compound  space group  system  theory  remark  result
PF3 adsorbed on RuAl(110) exposing both Al and Ru atoms  -  -  detailed balance with unit sticking on RPBE//rev-vdW-DF2  the same calculation in rev-vdW-DF2 missed its lab check on binding energies  lg(k_des/s⁻¹) at T = 200 °C 1.5; lg(k_des/s⁻¹) at T = 300 °C 4.1; lg(k_des/s⁻¹) at T = 400 °C 5.8
zinc-blende cadmium telluride  F-43m  Na–Cl defect pair (Na_{Cd}–Cl_{Te}), charge 0, atom: Na with 1 Cl at 2.69 Å and 3 Te at 3.03 to 3.04 Å, part of the defect  PBEsol ΔSCF on r²SCAN geometries  such values missed their lab check, which had only other elements  Na 1s core-level binding energy shift relative to substitutional Na on the Cd site in charge state -1 1.02 eV
the gas-phase ligand exchange Mo(CH2CHCH2)Cp(CO)2 + SiH3N(CH3)2 → Mo(N(CH3)2)Cp(CO)2 + SiH3CH2CHCH2  -  -  PBE0-D3(BJ)//ωB97X-D3(BJ)  not checked against measurements  enthalpy of reaction at 298 K 94.4 kJ mol⁻¹
protolysis reaction MoI4(g) + CH3CH(CH3)OH(g) → Mo(CH3CH(CH3)O)I3(g) + HI(g)  -  -  PBE0-D3(BJ)//ωB97X-D3(BJ)  the same calculation in ωB97M-V missed its lab check on transition metals' reaction enthalpies  enthalpy of reaction at 298 K 19.1 kJ mol⁻¹
a bilayer of ZrSSe (Se-Zr-S from the bottom) on SnSe2 in AbC BaC stacking  -  sites lettered from the bottom, anions in capitals, strained to a common lattice  DFT (LDA)  not checked against measurements  energy measured from that of the AbC AcB stacking sequence -18.50 meV per unit cell; perpendicular distance between facing atomic planes of neighbouring layers 2.831 Å; electrostatic potential jump from the vacuum below to the vacuum above -62.4 mV; interlayer shear phonon frequency with the layers treated as rigid 18.3 cm^-1; rigid-layer compressional mode frequency 35.2 cm^-1
a-In-Zn-O (cation ratio In:Zn = 1:2)  -  O atom (neighbours Zn at 1.94 Å (which has 4 O), Zn at 1.97 Å (3 O), Zn at 2.07 Å (4 O), Zn at 2.17 Å (5 O); 2.73 Å from the defect) at an O vacancy (charge +2; the missing O was bonded to 1 In and 3 Zn; nearest metals Zn at 2.0 Å, Zn at 2.2 Å, In at 2.4 Å, Zn at 2.7 Å and Zn at 3.3 Å)  LAK with a full core hole on r²SCAN geometries  such values missed their lab check; a learned potential made the glass; includes a lasting rearrangement of the glass  O K-edge XANES onset shift (same atom, with defect minus without) -0.37 eV; O K-edge XAS spectral centroid relative to that of the same atom in the absence of the defect 0.09 eV
hexagonal ZnO (P63mc) with Ti substituting for 6.25% of the Zn atoms (2.6×10²¹ cm⁻³)  -  neutral dopants repeated periodically, r2SCAN lattice constants of the undoped host, site symmetry m (C_s), SOC neglected  DFT-r2SCAN  the same calculation in HSE06 missed its lab check; another form is close in energy, and other methods may prefer it  calculated change in the gap between the host-like VBM and CBM on doping 0.028 eV
wurtzite AlN  P63mc  Li on Al's site next to Sc on Al's site, charge -1, spin 1/2, about Cs symmetry, nucleus: N with 3 Al at 1.82 to 1.85 Å and 1 Li at 1.95 Å, 3.21 Å from the atom with the most spin, mean of 2 alike  DFT-HSE06  -  a_iso(¹⁴N) 4.35 MHz; ¹⁴N anisotropic hyperfine constant b (A∥ = a + 2b) 2.80 MHz; spin density integrated over the atom's Voronoi cell 0.052 electrons; N_s↑ − N_s↓ in the atom's PAW sphere 0.002 electrons; p-projected spin magnetization within the atom's PAW sphere 0.038 electrons
the gas-phase dissociative ionization e⁻ + SbCl3(NHMe2) → SbCl3 + HNMe2⁺ + 2 e⁻  -  -  PBE0-D3(BJ)//ωB97X-D3(BJ)  not checked against measurements  thermodynamic threshold energy at 0 K 8.68 eV
bare (10-10) surface of wurtzite ZnO  -  reaction ZnEt* → Zn* + Et* (further dissociation; following ZnEt2 → ZnEt* + Et*; the grafted Zn is bonded to one O of the surface), lateral cell area of 1.34 nm²  HSE06-D3(BJ)//r²SCAN+rVV10  not checked against measurements; a lower path may exist  activation barrier 2.34 eV; activation energy for the back reaction 0.11 eV
Si(100)-(2×1):H,OH with one of each on every dimer and all OH along the same edge of the row  -  C atom (in C12H31MoN4; bonded to 3 H and C; one of 6 alike) of reacted Mo(NtBu)2(NMe2)2 (turned into C12H31MoN4 (with H from the slab, on O)), adsorbed at an areal density of 0.42/nm²  r²SCAN ΔSCF on r²SCAN+rVV10 geometries  its lab check passed, but had no case like this; the surface is metastable, as it has a lower form; other products may be lower  C 1s core ionization energy (relative to the vacuum level of the surface with no adsorbate, calibrated using one experimental peak) 289.64 eV
amorphous 3:2:1 indium-gallium-zinc oxide  -  Zn atom (bonded to 4 O at 1.90 to 2.05 Å), defect-free, melt-quenched sample 7  r²SCAN with semicore states  such values missed their lab check; a learned potential made the glass  ⁶⁷Zn quadrupole coupling C_Q (eQV_zz/h) -21.3 MHz
TiSi2  Fddd  free-standing 1.24 nm thick (010) film, with a the shortest axis and c the longest, 18 atomic layers, both faces Si-terminated and cut 0.72 Å above the next Ti layer, with 4.9 O atoms/nm² adsorbed in an ordered layer on the top face, 300 K, current along [10-1]  PBEsol on rescaled r²SCAN geometries  not checked against measurements  ballistic conductance per unit width 6.58 G₀/nm; G_ballistic/A 0.414 ×10¹⁵ S/m²; (G_bal/A)/(G_bal/A)_bulk 0.708; relative conductivity σ/σ_bulk (constant-τ approximation, same τ for both) 0.481; ballistic conductance relative to the clean film along the same crystal direction 0.899
baddeleyite-type hafnia  -  Cu–Si defect pair (Cu_{i}–Si_{Hf}), charge 0, spin 1/2, about C1 symmetry, nucleus: Cu with 5 O at 2.02 to 2.23 Å, 1 Si at 2.16 Å and 2 Hf at 2.71 to 2.81 Å, part of the defect and with the most spin  DD-PBE0 on HSE06 geometries  -  spin density integrated over the atom's Voronoi cell 0.380 electrons
single S atom interacting with a free-standing graphene sheet with one C vacancy  -  -  HSE06-D3(BJ) on r²SCAN+rVV10 geometries  r2SCAN+rVV10 missed the one such barrier measured; partly strain, at r2SCAN+rVV10's lattice constant  energy relative to an adatom on the pristine sheet, at the transition state for passing through -4.53 eV
clean (100) surface of copper  -  Cl atom (bonded to 4 Cu of the surface; one of 2 alike) of reacted Cl2 (split into 2 × Cl (on Cu)), adsorbed at an areal density of 0.99/nm²  r²SCAN ΔSCF on r²SCAN+rVV10 geometries  not checked against measurements; other products may be lower  Cl 2p3/2 XPS BE shift (ref. Cl bonded to Cl in Cl2 gas, adsorbate-free surface WF added) -4.63 eV; chlorine 2p3/2 binding energy shift excluding final-state relaxation (measured from Cl bonded to one neighbouring Cl in Cl2 vapour, aligned to the vacuum level by adding the adsorbate-free work function) -0.89 eV; final-state contribution ΔE_final to the Cl 2p3/2 BE shift from Cl bonded to a neighboring Cl in gaseous Cl2 (vacuum-referenced by adding the adsorbate-free surface's work function) -3.74 eV
short-circuited Re(0001)/wurtzite Ga0.67Sc0.33N(0001)/Re(0001) capacitor  -  d = 8 cation planes, chain-ordered alloy, hcp Re electrode strained to the film, single polar domain, plane numbering starting from the interface P points away from  r²SCAN+rVV10  not checked against measurements; an interface reacted  cation–anion polar displacement along the film normal in cation plane 1 0.82 Å; cation–anion polar displacement along the film normal in cation plane 2 0.55 Å; cation–anion polar displacement along the film normal in cation plane 3 0.58 Å; cation–anion polar displacement along the film normal in cation plane 4 0.59 Å; cation–anion polar displacement along the film normal in cation plane 5 0.59 Å; cation–anion polar displacement along the film normal in cation plane 6 0.59 Å
cubic Y2O3  Ia-3  Al on Y's site next to interstitial O, charge -2, C1 symmetry, local vibrational mode: the highest of 5, shared by the defect's O and Al  HSE06 at r²SCAN's lattice  its lab check passed, but had no case like this  wave number within the harmonic approximation 789 cm^-1
CuInP2Se6 monolayer, CuInP2S6 structure type  -  biaxially strained by +4%, optimized starting from a polar structure, up-polarized  PBEsol with spin-orbit coupling  not checked against measurements  K-point valence band edge referenced to the upper vacuum level -5.575 eV; E_C(Γ) − E_vac,top -4.855 eV
a-Ga-Zn-O (cation ratio Ga:Zn = 1:1)  -  O atom (bonded to 1 Ga and 2 Zn; 3.26 Å from the defect) at an O vacancy holding one H (charge -1; as H on metal; the missing O was bonded to 1 Ga and 3 Zn; nearest metals Zn at 1.7 Å, Ga at 1.7 Å, Zn at 1.8 Å, Zn at 2.1 Å and Zn at 3.7 Å)  LAK on r²SCAN geometries  such values missed their lab check; a learned potential made the glass; it may ionize in a larger cell; metals trap two of the electrons  ¹⁷O quadrupole coupling constant (C_Q) 2.17 MHz
gaseous BCl(NMe2)2  -  name: chlorobis(dimethylamino)borane  G0W0@ωB97X-D3(BJ)//ωB97X-D3(BJ)  not checked against measurements  ionisation energy of occupied level 16, counted from the highest, degenerate levels grouped 20.7 eV; ionisation energy of occupied level 17, counted from the highest, degenerate levels grouped 21.5 eV; ionisation energy of occupied level 18, counted from the highest, degenerate levels grouped 23.1 eV; ionisation energy of occupied level 19, counted from the highest, degenerate levels grouped 24.6 eV; ionisation energy of occupied level 20, counted from the highest, degenerate levels grouped 27.9 eV; ionisation energy of occupied level 21, counted from the highest, degenerate levels grouped 28.5 eV
hydroxylated α-Al2O3(0001) with 15.3 bridging OH per nm²  -  reaction O-H* + (O)2SiCl2* → (O)3SiCl* + HCl (later ligand exchange; following O-H* + SiCl4 → O-SiCl3* + HCl and then O-H* + O-SiCl3* → (O)2SiCl2* + HCl; the grafted Si is bonded to two O of the surface), lateral cell size 1.37 nm²  r²SCAN+rVV10  not checked against measurements  energy of the separated products relative to the initial state 0.67 eV; reaction energy to the bound products, pre-desorption 0.19 eV; desorption energy of the gas-phase product 0.47 eV
rutile GeO2:Nb (P42/mnm) with Nb_Ge on 4.17% of Ge sites, 1.5×10²¹ cm⁻³  -  regularly spaced neutral dopants, constrained to the pristine r2SCAN cell, no SO coupling  DFT-r2SCAN  not checked against measurements  net magnetisation per impurity atom 1 μB; Nb magnetic moment 0.76 μB; magnetic moment on the atoms neighboring Nb -0.05 μB
hexagonal niobium disilicide  P6222  vacancy-mediated Zn diffusion, Si-site substitutional–vacancy pair, vacancy also on the Si site  PBEsol on r²SCAN geometries  not checked against measurements; activation energies built on it missed their lab check  migration barrier E_m (∥ [001]) 0.81 eV; upper bound on the migration barrier for three-dimensional diffusion 0.87 eV; energy of the highest solute–vacancy exchange transition state above the lowest-energy solute–vacancy pair 0.81 eV